First-principles data

r2SCAN meta-GGA run on YPd4CuSn2 in R-3m finished: unscreened plasma energy of free electrons = 5.24 eV, least unscreened plasma energy over polarisations = 3.75 eV, lowest plasmon = 12.80 eV, plasmonic quality −ε1/ε2 at 633 nm = 0.58, sunlight absorbed by an opaque piece = 38 %, daylight through a 10 nm film = 42 %
r2SCAN meta-GGA run on ScPd9Ga2 in P4/mmm finished: unscreened plasma energy of free electrons = 3.87 eV, least unscreened plasma energy over polarisations = 3.23 eV, sunlight absorbed by an opaque piece = 39 %, daylight through a 10 nm film = 15 %, width of hyperbolic range = 0.00 eV, mean interband ε2 from 800 to 2500 nm = 39
r2SCAN meta-GGA run on TiW2B2 in P4/mbm finished: unscreened plasma energy of free electrons = 3.59 eV, least unscreened plasma energy over polarisations = 3.39 eV, sunlight absorbed by an opaque piece = 42 %, daylight through a 10 nm film = 17 %, width of hyperbolic range = 0.00 eV, mean interband ε2 from 800 to 2500 nm = 44
r2SCAN meta-GGA run on LaNi2Si2N in I4/mmm finished: unscreened plasma energy of free electrons = 4.35 eV, least unscreened plasma energy over polarisations = 3.20 eV, lowest plasmon = 15.94 eV, sunlight absorbed by an opaque piece = 50 %, daylight through a 10 nm film = 47 %, width of hyperbolic range = 0.00 eV
r2SCAN meta-GGA run on Zr3PdAu2Al3 in P-62m finished: unscreened plasma energy of free electrons = 2.58 eV, least unscreened plasma energy over polarisations = 2.13 eV, lowest plasmon = 15.30 eV, sunlight absorbed by an opaque piece = 45 %, daylight through a 10 nm film = 22 %, width of hyperbolic range = 0.00 eV
r2SCAN meta-GGA run on YRhSn2 in Cmcm finished: unscreened plasma energy of free electrons = 3.70 eV, least unscreened plasma energy over polarisations = 3.30 eV, lowest plasmon = 14.47 eV, sunlight absorbed by an opaque piece = 48 %, daylight through a 10 nm film = 28 %, width of hyperbolic range = 0.00 eV
r2SCAN meta-GGA run on MgAg7In2Sn2 in I4/mmm finished: unscreened plasma energy of free electrons = 5.86 eV, least unscreened plasma energy over polarisations = 4.41 eV, lowest plasmon = 9.49 eV, plasmonic quality −ε1/ε2 at 633 nm = 1.5, sunlight absorbed by an opaque piece = 18 %, daylight through a 10 nm film = 23 %
r2SCAN meta-GGA run on Sc2Pd9Sn in P4/mmm finished: unscreened plasma energy of free electrons = 3.59 eV, least unscreened plasma energy over polarisations = 3.10 eV, sunlight absorbed by an opaque piece = 42 %, daylight through a 10 nm film = 14 %, width of hyperbolic range = 0.00 eV, mean interband ε2 from 800 to 2500 nm = 29